DFT results

Q: What does r²SCAN+rVV10 give for a top Mn atom (originally bonded to 5 Cl) carrying 2 C2H5 (the surface has 2 Cl fewer) on MnCl₂ (10-14) surface (1.58 nm² surface cell) (remark: a state may be metastable)?
A: The atomic charge of Mn from Bader analysis is 1.27 e, the overall QTAIM (Bader) charge of the ligands is -1.11 e, the outward relaxation of the Mn atom is 0.13 Å, the shortest bond distance from the Mn atom to the surface is 2.51 Å and the residual coordination number of the Mn atom to the surface is 2.

Q: What does r2SCAN meta-GGA give for interstitial Mn in α-Ga2O3 (space group R-3c) (remark: this charge state isn't settled)?
A: The Q_Bader(Mn), q = +3 is 1.61 e.

Task: estimate the r²SCAN+rVV10 result for Mnᵢ in ordered InAs₀.₂₅P₀.₇₅ (space group P-43m, #215) (atomically ordered alloy).
Answer: Q_Bader(Mn), q = +2 0.97 e